crystal  symmetry  system  method  remark  result
thermal ALD of Ru on Ru(0001) from Ru(dmbd)(CO)3, then (CH3)3CNH2  -  doses: 10 Pa for 2 s then 100 Pa for 10 s, with 5 s purges, dmbd: 2,3-dimethylbutadiene  a mean-field microkinetic model on r2SCAN+rVV10//rev-vdW-DF2 (worse than guessing on published processes)  this model missed its lab check; the model has no sink for the precursor's carbon, so any that stays limits growth; no growth of Ru, with solid C favoured; that may be false, as this functional puts deposition too far uphill  net Ru growth per cycle (200 °C) 0.00 atoms/nm²; net Ru growth per cycle (300 °C) 0.00 atoms/nm²
N in place of one Al atom 1.1 Å below the Al-terminated Al3Ti(110) surface  -  N relaxes off the site  rev-vdW-DF2  metastable, as a structure with a displaced host atom lies lower  height of N above the clean surface's top atoms -2.63 Å; displacement of N from the lattice site 2.09 Å; distance from N to the nearest Al 1.97 Å; distance from N to the nearest Ti 1.97 Å; Bader charge of N -2.12 e; largest displacement of a host atom 0.23 Å
indium gallium zinc oxide  R3m, rhombohedral  B dopant on a Ga site  r2SCAN with HSE06 band edges + a polaron self-interaction correction  -  zero phonon line (electron capture at charge +1) 1.79 eV; relaxation energy (electron capture at charge +1) 0.89 eV; mean phonon energy (electron capture at charge +1) 45 meV; lower bound on the Huang Rhys factor (electron capture at charge +1) 19.8; classical barrier to nonradiative capture (electron capture at charge +1) 0.23 eV; emission width at 300 K (electron capture at charge +1) 0.56 eV
intermediate of the gas-phase silylation Rh(EtCp)(chd) + SiH4 → Rh(SiH3)(chd) + EtCpH  -  singlet, whose only reacting bonds are the old Rh-C and the new Rh-Si; EtCpH: 1-ethylcyclopentadiene, chd: 1,3-cyclohexadiene  ωB97M-V//ωB97X-D3(BJ)  not checked against measurements  enthalpy at 298 K relative to the separated reactants -22.3 kJ/mol
bcc W(110) / one sheet of graphene / bcc W(110) junction  -  listed from the bottom up, matched at 8:11:8 surface cells, strained by up to 2%, each crystal's close-packed rows turned from the last one's by 11° then 11°, taking the sheet's zigzag rows  vdW-DF-cx  the same calculation in r2SCAN missed its lab check; an idealized interface; a layer is distorted or partly rebuilt  work of adhesion (between the graphene and the upper W) 1.44 J/m²
freestanding Ga2O3 membrane with (100) faces and 6 cation layers, taken from the β polymorph (C2/m)  -  indexed on a 12.2 × 3.0 × 5.8 Å cell, 2×1 cell, with 2 × (O replaced by NH) on each face per 35 Å² cell  r2SCAN+rVV10  not checked against measurements  spacing between cation layers 1 and 2 (counted from the surface, mean of both faces) 2.977 Å; spacing between cation layers 2 and 3 (counted from the surface, mean of both faces) 2.952 Å; spacing between cation layers 3 and 4 (counted from the surface, mean of both faces) 2.970 Å
Gd,F-codoped monoclinic Hf0.5Zr0.5O2 (P21/c) with Gd on 3.12% of cation sites and F on 1.56% of anion sites  -  stress-free, one quasi-random Zr16Hf15GdO63F cell  HSE06  not checked against measurements  mean optical permittivity 4.35
amorphous HfO2 with 6.7 OH per nm²  -  dichlorobis(cyclopentadienyl)hafnium adsorbed on a full inhibitor layer of acetylacetone (enol) (bound by Hacac + OH* → C5H7O2* + H2O; 3.3 per nm²), 1.19 nm² cell, gas at 10 Pa  transition-state theory on HSE06-D3(BJ)//r2SCAN+rVV10  not checked against measurements; one patch of a glass that a learned potential made; with estimated vibrations  log10 of the equilibrium fractional coverage by the intact molecule, ignoring reactions (250 °C) -6.9
diamond-cubic Ge  Fd-3m  N on Ge's site  r2SCAN  this charge state isn't settled  Bader charge of the N atom (defect charge -1) -1.27 e
short-circuited Ru(0001)/Hf0.5Zr0.5O2(111)/Ru(0001) capacitor with a polar Pca2_1 film  -  6 cation planes thick, ordered alloy, hcp Ru strained to fit the film, abrupt single-domain model, polarization counted from cubic fluorite, with 1/4 O added for each outermost cation at its top interface, polarized toward the top interface, planes counted from the interface that the polarization points away from  r2SCAN+rVV10  not checked against measurements  density of states at the Fermi level in cation plane 1 0.081 per eV per cation; density of states at the Fermi level in cation plane 2 0.0049 per eV per cation; density of states at the Fermi level in cation plane 3 0.00024 per eV per cation; density of states at the Fermi level in cation plane 4 0.00015 per eV per cation; density of states at the Fermi level in cation plane 5 0.0026 per eV per cation; density of states at the Fermi level in cation plane 6 0.067 per eV per cation
amorphous mixed oxide of indium, gallium and zinc in the atomic proportions 1:3:6  -  O atom (bonded to 1 Ga and 2 Zn at 1.84 to 1.89 Å), defect-free, quenched sample 3  LAK on r2SCAN geometries  such values missed their lab check; a learned potential made the glass  quadrupole coupling C_Q of ¹⁷O 5.22 MHz
β-Si3N4(0001) with 6.0 F and 6.0 NH per nm²  -  C atom (in C4H12HfO4; bonded to 3 H and O; C-O 1.39 Å; one of 3 alike) of reacted Hf(OMe)4 (turned into C4H12FHfO4 (with F from the slab, on Si)), coverage 0.67 per nm²  r2SCAN+rVV10  other products may be lower  bond length C-H 1.10 Å; height above the adsorbate-free surface's top heavy atom 2.9 Å
molybdenum tetraiodide  Cmc21, orthorhombic  -  r2SCAN+rVV10//rev-vdW-DF2  not checked against measurements; open d shells are described poorly without a U  harmonic free energy of formation at 200 °C (from solid Mo and I2 gas at 1 bar) -0.240 eV/atom; harmonic free energy of formation at 300 °C (from solid Mo and I2 gas at 1 bar) -0.177 eV/atom; harmonic free energy of formation at 400 °C (from solid Mo and I2 gas at 1 bar) -0.115 eV/atom
[Sn(H2O)5]²⁺ + C2H3O2⁻ = [Sn(C2H4O2)(OH)(H2O)2]⁺ + 2 H2O (aqueous)  -  ligand, in any protonation state: acetate  ωB97M-V/SMD//B3LYP-D4 with no outer waters  this method missed its lab check; the method's mean absolute error on like measurements is 8.1 log units  log10 of the binding constant at 25 °C 10.3; standard Gibbs energy of reaction at 25 °C -58.5 kJ/mol
clean Si(001)-2×1  -  reaction C (adatom) + Si (top layer) → C (top layer) + Si (adatom) (incorporation of an adatom), 2.36 nm² cell  rev-vdW-DF2//r2SCAN+rVV10  not checked against measurements  incorporation energy (negative if favourable) -0.64 eV
bare Rh(111)  -  O atom (in C5O5W; bonded to C, and to Rh of the surface) of the adsorbed product of the step W(CO)5* → W(CO)4* + CO* (earlier: W(CO)6 dissociates at its bond to CO), coverage 1.01 per nm²  r2SCAN+rVV10  the product may have lower forms  bond length O-C 1.20 Å; bond length O-Rh (to the surface) 2.40 Å; height above the adsorbate-free surface's top heavy atom 2.3 Å
amorphous mixed oxide of indium, gallium and zinc in the atomic proportions 4:2:3  -  O atom (bonded to 3 In and 1 Zn; 3.44 Å from the defect) at interstitial H (charge -1; as a hydroxyl; nearest metals Zn at 2.6 Å, In at 2.6 Å, In at 2.7 Å, Ga at 2.8 Å and Ga at 3.1 Å)  r2SCAN  not checked against measurements; a learned potential made the glass; it may ionize in a larger cell; metals trap two of the electrons, and in HSE06 such forms are almost never as stable as charge +1; without the cell's charged background, about 0.2 eV higher per unit of positive charge; with the core hole its sign may differ  initial-state O 1s binding-energy shift (relative to its element's mean in the defect-free film) -0.30 eV; initial-state O 1s binding-energy shift (relative to the same atom without the defect) 0.03 eV
isolated system of one neutral hafnium atom and one neutral tungsten atom  -  lowest electronic state found, classical scattering by the repulsive part of the potential, by centre-of-mass energy  scalar-relativistic ωB97M-V  not checked against measurements  momentum-transfer cross section (at 100 eV) 4.94 Å²; momentum-transfer cross section (at 300 eV) 3.39 Å²; momentum-transfer cross section (at 1000 eV) 2.08 Å²; momentum-transfer cross section (at 3000 eV) 1.25 Å²
H-covered Si(001)-(2×1) whose reaction site has one Ge atom directly underneath  -  reaction H(g) + H* → H2(g) (abstraction by a radical) at a surface Si atom, 2.36 nm² cell  ωB97M-V//r2SCAN+rVV10 with a CCSD(T) cluster correction  not checked against measurements  reaction energy (from the separated reactants to the separated products) -1.04 eV; reaction energy (from the separated reactants to the adsorbed products, before desorption) -1.07 eV; desorption energy of the gaseous product 0.03 eV
AlMe2Cl adsorbed on α-cristobalite SiO2(101) with 2.4 OSiMe3 and 2.4 OH per nm²  -  coverage 0.61 per nm², intact  r2SCAN+rVV10  not checked against measurements; distant slab atoms move, so it may depend on the cell's size; one of several forms of this termination; counts from the monomer, though the vapour can be largely dimers  adsorption energy (negative if bound) -1.22 eV
gas-phase dissociative ionization e⁻ + tBuCOOH → (CH3)3CCO + OH⁺ + 2 e⁻  -  parent molecule: pivalic acid  CCSD(T)//ωB97X-D3(BJ)  -  thermochemical threshold energy at 0 K 17.51 eV
interstitially incorporated Ru in amorphous W50Si20N30  -  relaxed from the largest voids, mean over sites  RPBE on r2SCAN geometries  the same calculation in r2SCAN missed its lab check; a learned potential made the glass; single hops understate the barrier to diffusion  barrier of the easiest single hop 1.24 eV; solution energy at the easiest hop's saddle (against bulk Ru) 1.56 eV
bixbyite In2O3  Ia-3  C on O's site next to N on O's site, charge +3, atom: N with 1 C at 1.29 Å and 3 In at 2.22 to 2.42 Å, part of the defect  PBEsol ΔSCF on r2SCAN geometries  such values missed their lab check  core-level N 1s binding-energy shift (relative to N on O's site at charge -1) 3.15 eV
amorphous Ta2O5 with 4.7 OH per nm²  -  reaction Hacac → acac* + H* (by O-H scission; Hacac = acetylacetone (enol)), 1.27 nm² cell, gas at 10 Pa  transition-state theory on rev-vdW-DF2//r2SCAN+rVV10  this method missed its lab check on sticking probabilities; one patch of a glass that a learned potential made; the slab has a lower form; with estimated vibrations  log10 of the rate constant of the reaction from the adsorbed state in s⁻¹ (250 °C) 11.4
the gas-phase dissociative electron attachment e⁻ + C2H5Cl → CH2ClCH2 + H⁻  -  parent molecule: chloroethane  r2SCAN-D4//ωB97X-D3(BJ)  not checked against measurements  thermochemical threshold energy at 0 K 3.38 eV
single Na atom on freestanding InSe monolayer with one Se vacancy in the top Se layer  -  -  r2SCAN+rVV10  not checked against measurements  barrier to pass through the sheet from where it lands (from above) 2.04 eV; barrier to pass through the sheet from where it lands (from below) 2.30 eV
gallium- and scandium-doped Pca2_1 ZrO2 with the two dopants on 6.25% and 6.25% of the cation sites respectively and 3.12% of the O sites vacant for charge compensation  -  stress-free, one quasi-random Zr28Ga2Sc2O62 cell  HSE06  not checked against measurements; the polar phase is strongly distorted  mean optical permittivity 4.54
the aqueous cleavage of the Si-Ge bond of Si(GeH3)(OH)2-GeH3 (a cluster model of SiGe) by water (helped by H3PO4)  -  3 further explicit waters, etchant at 1 mol/L, associative path  r2SCAN-D4/SMD//B3LYP-D4  this method missed its lab check  Gibbs energy of the product complex relative to the separated reactants (25 °C) -76.5 kJ/mol
cadmium telluride  F-43m, cubic  in tension along [100], other stresses relaxed  r2SCAN  -  lowest phonon frequency (over a small supercell's wavevectors without the translations, negative if imaginary, at 25% tensile strain) 0.77 THz; lowest phonon frequency (over a small supercell's wavevectors without the translations, negative if imaginary, at 30% tensile strain) 0.72 THz
transition state of the gas-phase reaction Si(CH3)3(N(CH3)2) + cyclo[OSiH2OSiH2] → Si(CH3)3(OSiH2OSiH2N(CH3)2)  -  singlet path; second reactant: a molecular model of a siloxane ring of two Si; surface modeled: silica  ωB97X-D3(BJ)  -  Si-N distance (breaking bond) 1.98 Å; Si-N Mayer bond order (breaking bond) 0.62; Si-O distance (breaking bond) 2.23 Å; Si-O Mayer bond order (breaking bond) 0.32; Si-O distance (forming bond) 1.92 Å; Si-O Mayer bond order (forming bond) 0.60
hafnium carbide  Fm-3m, cubic  neutral Hf-site vacancy, reconstructed, with host C displaced off the lattice sites, removed Hf referred to the pure element  RPBE on rescaled r2SCAN geometries  not checked against measurements  formation energy 8.22 eV
Si(111) with one H on each top Si atom  -  etch step (*Si)3SiCl + HCl(g) → (*Si)2SiCl2 + *SiH (HCl breaking the Si-Si back bond), 1.15 nm² cell  rev-vdW-DF2//r2SCAN+rVV10  r2SCAN+rVV10 missed its lab check on barriers; a higher saddle may lie on the way; a lower path may exist; other bonds change too  activation barrier (from the adsorbed state) 1.90 eV; transition-state energy (relative to the separated reactants) 1.72 eV; reverse barrier (from an intermediate) 1.63 eV